First-principles data

Q: What does rev-vdW-DF2 give for Al(CH2CHCH2)(C2H5)(ads) on NiAl(110) with Al/Ni termination?
A: The nearest surface Ni distance from adsorbate Al is 2.43 Å, the nearest-neighbour distance from adsorbate Al to surface Al is 2.87 Å, the nearest surface Al distance from adsorbate C is 2.35 Å, the maximum Al–C bond distance in the adsorbate is 2.09 Å and the largest C-C bond length inside the adsorbate is 1.53 Å.